antipolar Pbca HfO$_2$ (001) slab in vacuum (6 cation layers), indexed on a 10.0 × 5.2 × 5.0 Å cell, bare, doped with 2 N for O and 1 O vacancy per 52 Å² cell, dopants in the middle layers by one-shot HSE06 on r2SCAN+rVV10 orbitals and geometries (remark: not checked against measurements; includes a rearrangement of a face) => solution energy (taking up NH3 and giving off H2O) 2.936 eV per N